CsFeF6 (space group R-3); r²SCAN+U; formation energy from the elements -2.27 eV per atom
ScV2MoC3H (space group R3m); DFT-r2SCAN; relative width of the superconducting gap distribution on the Fermi surface in r2SCAN, with any spin-orbit coupling correction 32 %; London magnetic penetration depth of the defect-free crystal (r2SCAN plus any SOC correction) 73 nm; ξ_0 (clean limit, r2SCAN + any SOC correction) 11 nm; electron–phonon coupling constant times mean square phonon energy (r2SCAN, including any spin–orbit correction) 1957 meV²; r2SCAN logarithmically averaged phonon energy ħω_log, with the spin-orbit coupling correction if any 28.0 meV
As4PdSe8Tl2 (space group P-1), temperature: 300, mass of: Tl, mass: 23.0; Boltzmann equation in r²SCAN+rVV10, with Tl's mass set to 23; average lattice thermal conductivity at 300 K (BTE, r2SCAN) with the atomic mass of one element changed 0.56 W/(m·K); lattice thermal conductivity along the most conductive direction at 300 K (BTE, r2SCAN, atomic mass of one element changed) 0.82 W/(m·K); smallest principal component of the lattice thermal conductivity tensor at 300 K from the Boltzmann transport equation with r²SCAN and a modified mass for one element 0.33 W/(m·K); lattice thermal conductivity anisotropy κ_max/κ_min at 300 K with one element's mass changed (BTE, r2SCAN) 2.50; isotopically pure average lattice thermal conductivity at 300 K (r2SCAN, BTE, one element's mass changed) 0.56 W/(m·K); average phonon linewidth-to-frequency ratio at 300 K from the r2SCAN Boltzmann transport equation with the mass of one element modified 4.61 %
KGaAl2SnP4 (space group P63mc); r²SCAN+rVV10; atomic volume 22.9 Å3/atom